Computed values

| Compound | Symmetry | System | Functional | Remark | Result |
|---|---|---|---|---|---|
| wurtzite GaN | P63mc | Al on Ga's site next to Sc on Ga's site, charge 0 | DFT (r2SCAN) | such values missed their lab check | initial-state N 1s binding-energy shift from the perfect crystal (one atom 1.2 Å from the defect's centre) -0.66 eV; initial-state N 1s binding-energy shift from the perfect crystal (one atom 2.0 Å from the defect's centre) -0.06 eV; initial-state N 1s binding-energy shift from the perfect crystal (mean over 2 atoms 2.6 Å from the defect's centre) -0.45 eV; initial-state N 1s binding-energy shift from the perfect crystal (mean over 2 atoms 3.0 Å from the defect's centre) -0.21 eV; initial-state N 1s binding-energy shift from the perfect crystal (one atom 3.5 Å from the defect's centre) -0.39 eV |
| aluminium nitride | - | beryllium substituting for aluminum next to sulfur substituting for nitrogen (Be_Al–S_N), net charge 0 e | DFT (r2SCAN) | such values missed their lab check | initial-state N 1s binding-energy shift from the perfect crystal (mean over 3 atoms 2.2 Å from the defect's centre) -0.39 eV; initial-state N 1s binding-energy shift from the perfect crystal (one atom 3.0 Å from the defect's centre) -0.12 eV; initial-state N 1s binding-energy shift from the perfect crystal (one atom 5.4 Å from the defect's centre) 0.24 eV |
| beta-trisilicon tetranitride | No. 176 | silicon-on-nitrogen antisite next to titanium substituting for silicon (Si_N–Ti_Si), defect charge +1, at the N position coordinated by 3 silicon atoms at 1.73 Å | DFT (r2SCAN) | such values missed their lab check | initial-state N 1s binding-energy shift from the perfect crystal (one atom 2.0 Å from the defect's centre) 0.10 eV; initial-state N 1s binding-energy shift from the perfect crystal (one atom 2.1 Å from the defect's centre) 0.29 eV; initial-state N 1s binding-energy shift from the perfect crystal (one atom 2.3 Å from the defect's centre) 0.12 eV; initial-state N 1s binding-energy shift from the perfect crystal (one atom 2.7 Å from the defect's centre) 2.45 eV; initial-state N 1s binding-energy shift from the perfect crystal (one atom 3.2 Å from the defect's centre) 0.67 eV; initial-state N 1s binding-energy shift from the perfect crystal (one atom 3.4 Å from the defect's centre, the lower in value of 2 sorts there) 0.80 eV |
| h-boron nitride | - | magnesium substituting for boron next to a boron monovacancy (Mg_B–V_B), experimental lattice constants, q = -2 | DFT (r2SCAN) | such values missed their lab check | initial-state N 1s binding-energy shift from the perfect crystal (one atom 1.3 Å from the defect's centre) -2.84 eV; initial-state N 1s binding-energy shift from the perfect crystal (one atom 1.7 Å from the defect's centre) -1.53 eV; initial-state N 1s binding-energy shift from the perfect crystal (one atom 2.3 Å from the defect's centre, the lower in value of 2 sorts there) -3.73 eV; initial-state N 1s binding-energy shift from the perfect crystal (one atom 2.3 Å from the defect's centre, the higher in value of 2 sorts there) -0.24 eV; initial-state N 1s binding-energy shift from the perfect crystal (one atom 2.9 Å from the defect's centre) -1.18 eV; initial-state N 1s binding-energy shift from the perfect crystal (one atom 3.1 Å from the defect's centre) -1.97 eV |